First-principles data

We ran DFT-r2SCAN on Ca substituting for Ga at an a-type threading edge dislocation (TED) in GaN (space group P6_3mc, hexagonal) (Burgers vector 1/3⟨11-20⟩, line along [0001], glide plane (1-100), core structure: 8 ring, one defect per 10.4 Å of line) and found that its d_NN(Ca) at the dislocation core, q = -1 is 2.33 Å, its Loewdin partial charge of the calcium atom at the dislocation core, for overall defect charge -1 is 1.80 e, its separation between the most favourable binding site and the centre of the dislocation core in charge state -1 is 2.4 Å and its excess Voronoi volume of its most stable site in the clean dislocation core, for charge state -1 is 10.4 %.